monoclinic hafnia (P2$_1$/c), complex formed by titanium incorporated on the hafnium sublattice and tin incorporated on the hafnium sublattice, charge -1, spin 1/2, about C1 symmetry, nucleus: Sn with 6 O at 2.02 to 2.20 Å, part of the defect, 3.18 Å from the atom with the most spin by r²SCAN on HSE06 geometries → net unpaired spin inside the atomic Voronoi polyhedron 0.007 electrons
3C-silicon carbide, silver incorporated on the silicon sublattice, 3C polytype, charge -2, spin 1/2, about C3v symmetry, nucleus: C with 3 Si at 1.83 to 1.84 Å and 1 Ag at 2.16 Å, with the most spin by r²SCAN on HSE06 geometries → net unpaired spin inside the atomic Voronoi polyhedron 0.393 electrons